Calculated properties

| Crystal | Space group | Case | Method | Remark | Result |
|---|---|---|---|---|---|
| clean Ta(110) surface | - | C atom (in C5H12AlO; bonded to H, O and 2 C) of reacted AlMe2(OiPr) (split into C5H12AlO (on Ta) and H (on Ta)), at a coverage of 0.81/nm² | PBEsol ΔSCF on r²SCAN+rVV10 geometries | not checked against measurements; other products may be lower | core-level C 1s binding-energy shift (relative to C bonded to H, O and 2 C in gaseous AlMe2(OiPr), after adding the adsorbate-free surface's work function) -0.37 eV |
| hydroxylated hexagonal La2O3(0001), with 10.0 OH per nm² | - | C atom (in C6H17N2OZr; bonded to 2 H, N and C; one of 2 alike) of the adsorbed product of the step O-Zr(NEtMe)3* + H2O → O-Zr(NEtMe)2(OH)* + HNEtMe (earlier: Zr(NEtMe)4 binds at O-H and loses NEtMe as HNEtMe), coverage 0.83 per nm² | r²SCAN ΔSCF on r²SCAN+rVV10 geometries | not checked against measurements; one of several forms of this termination; the surface is metastable, as it has a lower form; the product may have lower forms; a little less sure, as it converged slowly | C 1s core-electron binding-energy shift referenced to the C with 2 H, N and C neighbours in gas-phase TEMAZr -1.31 eV; final-state (screening) part of the C 1s shift (relative to C bonded to 2 H, N and C in gaseous Zr(NEtMe)4) -0.87 eV |
| clean Ir(111) surface | - | C atom (bonded to 3 H and C; one of 4 alike) of intact adsorbed SiH2(NEt2)2, at a coverage of 0.63/nm² | RPBE ΔSCF on r²SCAN+rVV10 geometries | not checked against measurements; at best metastable, as a reacted form is lower | core-level C 1s binding-energy shift (relative to C bonded to 3 H and C in gaseous SiH2(NEt2)2, after adding the adsorbate-free surface's work function) -0.61 eV |
| clean Pt(111) surface | - | C atom (bonded to O and 2 C) of intact adsorbed acetylacetone (enol), at a coverage of 0.94/nm² | PBEsol ΔSCF on r²SCAN+rVV10 geometries | not checked against measurements | core-level C 1s binding-energy shift (relative to C bonded to O and 2 C in gaseous Hacac, 1.31, 1.38 and 1.49 Å from its heavy neighbours, after adding the adsorbate-free surface's work function) -1.24 eV |
| hydroxyl-terminated α-Al₂O₃(0001) at a bridging OH coverage of 15.3 nm⁻² | - | C atom (in C4H10AlO2; bonded to 3 H and C; one of 2 alike) of the adsorbed product of the step O-AlMe(OiPr)* + H2O2 → O-Al(OMe)(OiPr)* + H2O (earlier: AlMe2(OiPr) monomer binds at O-H and loses Me as CH4), at a coverage of 0.73/nm² | PBEsol ΔSCF on r²SCAN+rVV10 geometries | not checked against measurements; the product may have lower forms | ΔEB(C 1s) vs. C bonded to 3 H and C in AlMe2(OiPr)(g) -1.41 eV |
| TiSi₂(001) (Strukturbericht C54, clean surface) | - | C atom (bonded to 3 H and C; one of 4 alike) of intact adsorbed Hf(NEtMe)4, at a coverage of 0.64/nm² | PBEsol ΔSCF on r²SCAN+rVV10 geometries | not checked against measurements; the thin slab distorts; the surface is metastable, as it has a lower form; the hole is probably overscreened in this small cell | core-level C 1s binding-energy shift (relative to C bonded to 3 H and C in gaseous Hf(NEtMe)4, after adding the adsorbate-free surface's work function) -0.76 eV |
| (0001)-oriented β-Si₃N₄ with surface concentrations of 6.0 × 10¹⁴ NH₂/cm² and 6.0 × 10¹⁴ NH/cm² | - | C atom (in a molecule with no bond to the surface; bonded to N and 3 C) of intact adsorbed Ta(NtBu)(NEt2)3, at a coverage of 0.67/nm² | r²SCAN ΔSCF on r²SCAN+rVV10 geometries | not checked against measurements | core-level C 1s binding-energy shift (relative to C bonded to N and 3 C in gaseous Ta(NtBu)(NEt2)3) -0.74 eV; initial-state part of the C 1s shift (relative to C bonded to N and 3 C in gaseous Ta(NtBu)(NEt2)3) -0.04 eV; final-state (screening) part of the C 1s shift (relative to C bonded to N and 3 C in gaseous Ta(NtBu)(NEt2)3) -0.70 eV |
| clean Pd(111) surface | - | C atom (bonded to H, 2 C and Ru, and to Pd of the surface) of intact adsorbed Ru(EtCp)2, at a coverage of 0.95/nm² | PBEsol ΔSCF on r²SCAN+rVV10 geometries | not checked against measurements; partly dissociated, with a bond stretched by over 18% | EB(C 1s) + Φ(adsorbate-free surface) − EB(C 1s of C bonded to H, 2 C and Ru in gaseous Ru(EtCp)2, heavy neighbors at 1.43, 1.43 and 2.18 Å) -0.08 eV |
| 0.25 ML O(hcp)/Ru(0001)-(2×2) | - | C atom (in C4H11NSi; bonded to 3 H and C; 3.3 Å above the adsorbate-free surface's top heavy atom) of reacted SiH3(NEt2) (split into C4H11NSi (on O and Ru) and 2 × H (on Ru)), at a coverage of 0.99/nm² | PBEsol ΔSCF on r²SCAN+rVV10 geometries | not checked against measurements; other products may be lower; the hole is probably overscreened in this small cell | core-level C 1s binding-energy shift (relative to C bonded to 3 H and C in gaseous SiH3(NEt2), after adding the adsorbate-free surface's work function) -0.26 eV |
| cubic diamond (carbon) | - | Mo_{C}, charge +2, atom: C with 4 C at 1.53 to 1.62 Å and 1 Mo at 2.17 Å, 2.2 Å from the defect | HSE06 ΔSCF on r²SCAN geometries | such values missed their lab check; one k-point can split like atoms by about 0.3 eV | C 1s BE shift vs. pristine crystal 2.53 eV |
| clean W(110) surface | - | C atom (bonded to 2 F and C, and to W of the surface; one of 2 alike) of intact adsorbed hexafluorobutadiene, at a coverage of 0.88/nm² | RPBE ΔSCF on r²SCAN+rVV10 geometries | not checked against measurements; at best metastable, as a reacted form is lower | EB(C 1s) + Φ(adsorbate-free surface) − EB(C 1s, C bonded to 2 F and C in C₄F₆ gas) -3.70 eV |
| α-cristobalite SiO₂ (101) with silanol number αOH = 4.9 nm⁻² (single silanols) | - | C atom (in C2H6Al; bonded to 3 H and C) of the adsorbed product of the step O-AlEt2* → O-AlHEt* + CH2=CH2 (earlier: AlEt3 monomer binds at O-H and loses Et as C2H6), at a coverage of 0.61/nm² | PBEsol ΔSCF on r²SCAN+rVV10 geometries | not checked against measurements; the product may have lower forms | carbon 1s core-electron binding energy shift (ΔCEBE) relative to the C site bonded to 3 H and one C in gaseous Al(C2H5)3 -0.71 eV |
| monoclinic HfO₂(1̄11) fluorinated to 18.3 F atoms/nm² | - | C atom (bonded to 3 F and C; one of 2 alike) of intact adsorbed hexafluoroacetylacetone (enol), at a coverage of 0.76/nm² | r²SCAN ΔSCF on r²SCAN+rVV10 geometries | not checked against measurements; the surface is metastable, as it has a lower form; a bond of the surface opens | ΔBE(C 1s) relative to the C bonded to 3 F and C in gaseous hfacH, average of 2 such atoms -0.26 eV; initial-state part of the C 1s shift (relative to C bonded to 3 F and C in gaseous Hhfac, a mean over 2 such atoms) 0.76 eV; final-state (screening) part of the C 1s shift (relative to C bonded to 3 F and C in gaseous Hhfac, a mean over 2 such atoms) -1.02 eV |
| 4H-SiC(0001), with one OH on each top Si atom | - | C atom (in C8H26N4Zr; bonded to 3 H and N; one of 8 alike) of reacted Zr(NMe2)4 (turned into C8H26N4Zr (with H2 from the slab, on O)), coverage 1.02 per nm² | PBEsol ΔSCF on r²SCAN+rVV10 geometries | not checked against measurements; an idealized termination; other products may be lower | ΔEB(C 1s) referenced to the mean of 8 C atoms bonded to 3 H and N in gas-phase TDMAZ -0.59 eV |
| Mo(110), with half a layer of O in threefold hollows (2×1) | - | C atom (bonded to H and 2 C; one of 3 alike) of intact adsorbed pyridine, coverage 0.89 per nm² | r²SCAN ΔSCF on r²SCAN+rVV10 geometries | not checked against measurements | core-level C 1s binding-energy shift (relative to C bonded to H and 2 C in gaseous pyridine, a mean over 3 such atoms, after adding the adsorbate-free surface's work function) -1.02 eV; initial-state part of the C 1s shift (relative to C bonded to H and 2 C in gaseous pyridine, a mean over 3 such atoms, after adding the adsorbate-free surface's work function) 1.63 eV; final-state (screening) part of the C 1s shift (relative to C bonded to H and 2 C in gaseous pyridine, a mean over 3 such atoms, after adding the adsorbate-free surface's work function) -2.65 eV |
| AlN(101̄0) with coadsorbed NH₂ and H, one on each first-layer Al and N atom, respectively | - | C atom (in C9H17N2Zr; bonded to 3 H and N; one of 4 alike) of the adsorbed product of the step N-H* + ZrCp(NMe2)3 → N-Zr(C5H5)(NMe2)2* + HNMe2, at a coverage of 1.08/nm² | PBEsol ΔSCF on r²SCAN+rVV10 geometries | not checked against measurements; the product may have lower forms | C 1s core-level shift relative to C bonded to 3 H and N in gas-phase ZrCp(NMe2)3 -1.40 eV |
| clean Ge(100)-p(2×2) with buckled dimers | - | C atom (bonded to 3 H and C; one of 2 alike) of intact adsorbed iPrOH, at a coverage of 0.78/nm² | HSE06 ΔSCF on r²SCAN+rVV10 geometries | not checked against measurements | core-level C 1s binding-energy shift relative to C bonded to 3 H and C in gaseous iPrOH, a mean over 2 such atoms -0.86 eV |
| H–Si(100)(2×1) with one Si–H bond per dimer atom | - | C atom (in C5H7CuO2; bonded to O and 2 C; one of 2 alike) of the adsorbed product of the step Si-H* + Cu(acac)2 → Si-Cu(acac)* + Hacac, at a coverage of 0.85/nm² | HSE06 ΔSCF on r²SCAN+rVV10 geometries | not checked against measurements; the product may have lower forms; less sure, as electrons probably drifted into a level that the hole pulls down | C 1s BE shift from C with 4 bonded H neighbors in CH₄ vapor 0.42 eV |
| TiO₂(101) (anatase, clean surface) | - | C atom (in C3H7O; bonded to 3 H and C; one of 2 alike) of the adsorbed product of the step Ti(OiPr)4 → Ti(OiPr)3* + OiPr*, at a coverage of 0.86/nm² | HSE06 ΔSCF on r²SCAN+rVV10 geometries | not checked against measurements; the product may have lower forms | core-level C 1s binding-energy shift (relative to C bonded to 3 H and C in gaseous Ti(OiPr)4) 0.05 eV |
| gaseous 3-hexyne | - | C atom (bonded to 2 H and 2 C; one of 2 alike), molecule in isolation | CCSD(T) with a fixed core hole on r²SCAN+rVV10 geometries | - | C 1s BE shift from C with 4 bonded H neighbors in CH₄ vapor 0.40 eV |
| pristine bixbyite-type In₂O₃(111) | - | C atom (bonded to 3 H and C; C-C 1.52 Å) of intact adsorbed iPrOH, at a coverage of 0.56/nm² | PBEsol ΔSCF on r²SCAN+rVV10 geometries | not checked against measurements | core-level C 1s binding-energy shift (relative to C bonded to 3 H and C in gaseous iPrOH, 1.52 Å from its heavy neighbour) -0.63 eV |
| NiSi(010) (clean surface, Pnma indexing, b = shortest axis) | - | C atom (bonded to O and Co, and to Ni of the surface; one of 2 alike) of intact adsorbed dicobalt hexacarbonyl tert-butylacetylene, at a coverage of 0.44/nm² | RPBE ΔSCF on r²SCAN+rVV10 geometries | not checked against measurements; the thin slab distorts; the surface is metastable, as it has a lower form; partly dissociated, with a bond stretched by over 18%; a bond of the surface opens | core-level C 1s binding-energy shift (relative to C bonded to O and Co in gaseous CCTBA, a mean over 6 such atoms, after adding the adsorbate-free surface's work function) -2.78 eV |
| zinc blende gallium arsenide | F4̄3m, no. 216 | C_{As}–Si_{Ga} complex, charge 0, atom: C with 1 Si at 1.90 Å and 3 Ga at 2.10 Å, part of the defect | r²SCAN ΔSCF | such values missed their lab check; one k-point can split like atoms by about 0.3 eV | C 1s core-level shift with respect to C_As in the -1 charge state 0.61 eV; initial-state C 1s binding-energy shift with respect to the C_As defect with charge -1 0.54 eV; final-state contribution to the C 1s core-level shift relative to C on the As site in charge state -1 0.07 eV |
| SiO2 on 4H-SiC(11-20) | - | C atom (bonded to 1 H at 1.10 Å and 3 Si at 1.85 to 1.88 Å; bonded to the added H; 2.2 Å into the 4H-SiC from the interface) at a Si vacancy with added 2 H (charge -2; 2.2 Å into the 4H-SiC from the interface) in a stack | PBEsol ΔSCF on HSE06 geometries | atoms' shifts narrowly missed their lab check; one small model of the interface | C 1s XPS peak shift toward higher binding energy relative to the mean line inside defect-free 4H-SiC -1.02 eV; initial-state term of the C 1s XPS chemical shift, measured from the mean peak position within the 4H-SiC of the defect-free model -1.35 eV; C 1s binding energy shift due to final-state effects, relative to the average inside the 4H-SiC with the defect absent 0.33 eV |
| clean (101̄0) surface of wurtzite ZnO | - | C atom (in C2H6N; bonded to 3 H and N; one of 2 alike) of the adsorbed product of the step Zr(NMe2)4 → Zr(NMe2)3* + NMe2*, at a coverage of 0.75/nm² | r²SCAN ΔSCF on r²SCAN+rVV10 geometries | not checked against measurements; the product may have lower forms | ΔEB(C 1s) referenced to the mean of 8 C atoms bonded to 3 H and N in gas-phase TDMAZ -0.68 eV; initial-state part of the C 1s shift (relative to C bonded to 3 H and N in gaseous Zr(NMe2)4, a mean over 8 such atoms) 0.44 eV; ΔEFS(C 1s) relative to C bonded to 3 H and N in gaseous Zr(NMe2)4, averaged over 8 such atoms -1.12 eV |
| bare Si0.5Ge0.5(100), with buckled dimers (p(2×2)) | - | C atom (in CH3; bonded to 3 H, and to Ge of the surface) of reacted InMe3 (split into CH3In (on Ge and Si), CH3 (on Ge) and CH3 (on Si)), coverage 0.82 per nm² | r²SCAN ΔSCF on r²SCAN+rVV10 geometries | not checked against measurements; one random arrangement of the alloy; other products may be lower | ΔEB(C 1s) relative to gas-phase TMIn (C bound to 3 H and In) -0.33 eV; ΔBE_initial(C 1s) vs. C bonded to 3 H and In in gas-phase InMe3 1.42 eV; final-state effect in the C 1s core-level binding energy shift with respect to C coordinated to 3 H and In in gas-phase TMIn -1.75 eV |
| bare Cu(111) | - | C atom (bonded to 3 H and N; one of 3 alike) of intact adsorbed AlH3(NMe3), coverage 1.14 per nm² | r²SCAN ΔSCF on r²SCAN+rVV10 geometries | not checked against measurements; at best metastable, as a reacted form is lower; the hole is probably overscreened in this small cell; a charge-transfer final state, so the main line may lie higher | core-level C 1s binding-energy shift (relative to C bonded to 3 H and N in gaseous AlH3(NMe3), after adding the adsorbate-free surface's work function) -0.05 eV; final-state (screening) part of the C 1s shift (relative to C bonded to 3 H and N in gaseous AlH3(NMe3), after adding the adsorbate-free surface's work function) -1.42 eV |
| TiN(111) with a complete O monolayer at the would-be N positions and 1/3 ML of H bound to O | - | C atom (in C11H24HfN3, which has no bond to the surface; bonded to 3 H and N; one of 6 alike) of reacted HfCp(NMe2)3 (turned into C11H24HfN3 (with H from the slab, with no bond to the surface)), at a coverage of 0.62/nm² | RPBE ΔSCF on r²SCAN+rVV10 geometries | not checked against measurements; an idealized termination; other products may be lower; the hole is probably overscreened in this small cell; a charge-transfer final state, so the main line may lie higher | ΔBE(C 1s) vs. C bonded to 3 H and N in HfCp(NMe2)3(g) (adsorbate-free surface work function added) -0.10 eV |
| clean Co(0001) surface | - | C atom (bonded to 2 H, C and Ga; C-C 1.52 Å, C-Ga 2.00 Å) of intact adsorbed GaEt3, at a coverage of 1.19/nm² | RPBE ΔSCF on r²SCAN+rVV10 geometries | not checked against measurements; at best metastable, as a reacted form is lower | core-level C 1s binding-energy shift (relative to C bonded to 2 H, C and Ga in gaseous GaEt3, after adding the adsorbate-free surface's work function) -1.37 eV |
| bare NiAl (110) substrate | - | C atom (bonded to H and 2 C; one of 5 alike) of intact adsorbed aniline, at a coverage of 1.08/nm² | RPBE ΔSCF on r²SCAN+rVV10 geometries | not checked against measurements | core-level C 1s binding-energy shift (relative to C bonded to H and 2 C in gaseous aniline, a mean over 5 such atoms, after adding the adsorbate-free surface's work function) -0.58 eV |
| bare (1̄11) surface of monoclinic ZrO₂ | - | C atom (bonded to 2 F and 2 C; one of 4 alike) of intact adsorbed octafluorocyclobutane, at a coverage of 0.75/nm² | PBEsol ΔSCF on r²SCAN+rVV10 geometries | not checked against measurements | core-level C 1s binding-energy shift (relative to C bonded to 2 F and 2 C in gaseous C4F8) -0.46 eV |
| clean Al(111) surface | - | C atom (in CH3; bonded to 3 H, and to Al of the surface) of the adsorbed product of the step AlMe3 → AlMe2* + Me*, at a coverage of 0.91/nm² | PBEsol ΔSCF on r²SCAN+rVV10 geometries | not checked against measurements; the product may have lower forms | vacuum-referenced C 1s BE shift (adsorbate-free substrate's work function added) from the vapor-phase AlMe3 value for C with bonds to 3 H and Al -2.22 eV |